First-principles data

When the band of the Si-O stretch of OH bonded to Si (mixed with the bend of OH bonded to Si; motion of the slab's own bonds; the highest in wavenumber of 3 such; one mode per cell) at the reacting site after the step O-HfBr3* + H → O-HfBr2* + HBr (earlier: HfBr4 binds at O-H and loses Br as HBr) on α-cristobalite SiO₂(101) slab bearing 4.9 single silanols (≡Si-OH) per square nanometer of surface (1.6 nm² cell) is calculated with rev-vdW-DF2 (remark: not checked against measurements; the product may have lower forms), the IR intensity per cell with the field normal to the surface is 2.4 km/mol.